First-principles data

We ran RPBE on tetragonal NaLaRu2O6 in I-42m and found that its magnetization M is 0.37 Bohr magnetons per atom.
We ran DFT (PBE) on O3-NaScO2 in R-3m (+1.2% uniaxial strain along [0001]) and found that its mean lateral strain ε_lat is -0.123 %.
We ran DFT (PBE) on cubic CoSe in Fm-3m (P = 3 GPa) and found that its D(E) averaged from about 0.2 eV below to about 0.2 eV above EF is 1.262 states/eV per atom, its ⟨vF⟩ is 4.041 10⁵ m/s and its enthalpy relative to the P63/mmc phase is 245.7 meV/atom.
We ran DFT (PBEsol) on cubic Pb2SnTiO6 in Fm-3m (P = 1.5 GPa) and found that its me* is 0.28 m0.
We ran DFT (PBE) on orthorhombic GeSi7 in Cmm2 and found that its a-axis lattice constant is 3.890 Å, its length of lattice vector b is 9.501 Å, its cell length c is 9.559 Å, its crystallographic density Dx is 2.531 g cm⁻³, its average nearest-neighbor distance ⟨dNN⟩ is 2.372 Å and its distance from silicon to the closest atom in its first coordination shell is 2.360 Å.
When orthorhombic Pb3ZrTi2O9 in Cmm2 (sheared by +6.75% between the [010] and [100] axes) is calculated with r2SCAN+rVV10 (remark: doubtful), the hole effective mass (harmonic mean over directions) is 0.563 m0.
We ran DFT-LDA on monoclinic La2CdSnO6 in P21/c (sheared by +2.4% between the [100] and [010] axes) and found that its calculated direct gap Eg,dir is 1.139 eV.
When ZnPb3O4 in P4mm is calculated with PBE+D3(BJ), the volume per atom is 18.4 Å^3/atom.